DFT results

Crystal; Case; Theory; Remark; Result
hydroxylated α-Al₂O₃(0001) with 15.3 bridging OH per nm²; reaction O-H* + ZrI4 → O-ZrI3* + HI (first ligand exchange), cell area 1.37 nm²; HSE06-D3(BJ)//r²SCAN+rVV10; -; slab LUMO energy relative to vacuum after the reaction step (any gaseous product removed) -3.16 eV
(110)-oriented silicon in which every top surface atom carries one H atom; etch step (*Si)(*SiH)2Si• + C2F6(g) → (*Si)(*SiH)2SiF + CF3(CF2)(g) (the dangling bond taking F from C2F6), cell area 1.25 nm²; HSE06-D3(BJ)//r²SCAN+rVV10; its k-points omit Γ, so the gap may be too wide; lowest unoccupied energy level of the slab relative to vacuum after the reaction step and removal of any gaseous product -3.18 eV
β-Si₃N₄(101̄0) (NH₂: 4.5 nm⁻², NH: 4.5 nm⁻²); "etch step (*N)2SiF2 + HF(g) + H2O(g) → (*N)SiF3 + *NH + H2O(g) (HF breaking the Si-N back bond, with H2O as the proton's relay; once the site has reacted with 1 HF), cell area 1.32 nm²"; HSE06-D3(BJ)//r²SCAN+rVV10; -; lowest unoccupied energy level of the slab relative to vacuum after the reaction step and removal of any gaseous product -0.95 eV
(111)-oriented germanium in which every top surface atom carries one H atom; etch step (*Ge)Ge(OH)3 + HCl(g) → *GeH + GeCl(OH)3(g) (HCl breaking the last Ge-Ge back bond), cell area 1.25 nm²; r²SCAN+rVV10; its k-points omit Γ, so the gap may be too wide; lowest unoccupied energy level of the slab relative to vacuum after the reaction step and removal of any gaseous product -3.20 eV
(101) surface of α-cristobalite SiO₂ with 4.9 Q³ silanols per nm²; reaction O-H* + In(acac)3 → O-In(acac)2* + Hacac (first ligand exchange), cell area 1.63 nm²; HSE06-D3(BJ)//r²SCAN+rVV10; -; slab LUMO energy relative to vacuum after the reaction step (any gaseous product removed) -2.19 eV
clean GaAs(110) surface; "etch step *Ga + *AsH2 + HBr(g) → *Ga-Br + AsH3(g) (HBr turning AsH2 into AsH3; once the site has reacted with 2 HBr), cell area 1.35 nm²"; HSE06-D3(BJ)//r²SCAN+rVV10; its k-points omit Γ, so the gap may be too wide; lowest unoccupied energy level of the slab relative to vacuum after the reaction step and removal of any gaseous product -4.30 eV
(1̄11) surface of monoclinic HfO₂, hydroxylated with 2.3 terminal and 2.3 bridging OH per nm²; "reaction O-H* + O-Mg(C5H5)* → (O)2Mg* + CpH (later ligand exchange; following O-H* + MgCp2 → O-Mg(C5H5)* + CpH; the grafted Mg is bonded to two O and one OH of the surface), cell area 1.31 nm²"; HSE06-D3(BJ)//r²SCAN+rVV10; -; slab LUMO energy relative to vacuum after the reaction step (any gaseous product removed) -1.57 eV
hydroxylated monoclinic ZrO₂(1̄11) surface bearing 4.5 bridging OH per nm²; "reaction O-Zr(NMe2)3* → O-ZrH(NMe2)2* + MeN=CH2 (β-hydride elimination; following O-H* + Zr(NMe2)4 → O-Zr(NMe2)3* + HNMe2; the grafted Zr is bonded to two O of the surface), cell area 1.33 nm²"; HSE06-D3(BJ)//r²SCAN+rVV10; -; slab LUMO energy relative to vacuum after the reaction step (any gaseous product removed) -2.06 eV